First-principles data

crystal	symmetry	system	method	remark	result
monoclinic HfO2	P2_1/c, no. 14	palladium-for-hafnium substitution, spin-polarized, total moment 0 μB at charge state 0 and 1 μB at charge state -1	DFT-r2SCAN	such energies were too low in their lab check	Eem for electron capture at q = 0 (vertical, if radiative) 1.70 eV; vertical optical ionization energy, electron to the conduction band, initial charge state -1 3.82 eV
β-Si3N4	P6_3/m, no. 176	iridium interstitial, spin-polarized, total moment 2 μB at charge state +1 and 1 μB at charge state 0	HISS	such values missed their lab check	Eem for electron capture at q = +1 (vertical, if radiative) 1.65 eV; vertical optical ionization energy, electron to the conduction band, initial charge state 0 4.43 eV; vertical photoluminescence energy for hole capture at charge 0 2.19 eV; vertical optical ionization energy, hole to the valence band, initial charge state +1 4.98 eV
4H-SiC	P6_3mc, no. 186	osmium-for-silicon substitution, hexagonal Si site, spin moment 0 μB in charge state 0 and 1 μB in charge state -1	DD-r²SCAN	such values missed their lab check	Eem for electron capture at q = 0 (vertical, if radiative) 0.27 eV; vertical optical ionization energy, electron to the conduction band, initial charge state -1 0.82 eV; vertical photoluminescence energy for hole capture at charge -1 2.68 eV; vertical optical ionization energy, hole to the valence band, initial charge state 0 3.24 eV
diamond cubic Si	-	cadmium interstitial, spin-polarized, total moment 1 μB at charge state +1 and 0 μB at charge state 0, not the lowest-energy structure but a metastable one at charge state +1	DD-r²SCAN	one charge is never the lowest (negative U); such values missed their lab check	Eem for electron capture at q = +1 (vertical, if radiative) 0.50 eV; vertical optical ionization energy, hole to the valence band, initial charge state +1 0.65 eV
baddeleyite (ZrO2)	-	fluorine interstitial, spin-polarized, total moment 1 μB at charge state 0 and 0 μB at charge state -1, not the lowest-energy structure but a metastable one at charge state 0	DFT-HSE06	such energies were too low in their lab check	Eem for electron capture at q = 0 (vertical, if radiative) 2.43 eV